Computed values

formula  symmetry  system  theory  remark  result
AlHf3  Pm-3n, no. 223  -  AM05  -  incompressibility 117 GPa
Zn2Ca3As4  C2/m, no. 12  -  DFT-PBEsol  -  incompressibility 56 GPa
niobium pentafluoride (NbF5)  P4/n, no. 85  at 1.5 GPa  r2SCAN+D3(BJ)  -  CBM effective mass 2.73 m₀
Hf2ZrBaO7  C2, no. 5  -  SCAN+rVV10  doubtful  CBM effective mass 1.48 m₀
NbTa2Ge3C6  P3m1, no. 156  -  DFT (LDA)  doubtful: it includes the strain energy of another functional's geometry  ΔH_f 0.37 eV atom⁻¹
hexacyanocobaltic acid (CoC6N6H3)  P-31m, no. 162  -  DD-RSH-CAM  -  calculated E_gap 9.66 eV
Al8N2P4SbAs  Amm2, no. 38  -1.5% [001] uniaxial strain  DFT-r2SCAN  -  longest P bond length in the first coordination shell 2.367 Å; mean lateral strain ε_lat 0.507 %
HfZrO4  Pm  -  DFT-r2SCAN  -  incompressibility 237 GPa